Q: What does hybrid DFT (HSE06) give for interstitial H in amorphous Ga-Zn oxide (Ga:Zn = 5:1) (mean over sites) (remark: a learned potential made the glass; not checked against measurements; the RPA puts such levels lower in energy; some of its traps are shallow in r2SCAN, and may ionise in a larger cell)?
A: The transition level below conduction band (+1/-1) is -0.19 eV and the transition level below conduction band (+1/-1, after any downhill hop at each charge) is -0.17 eV.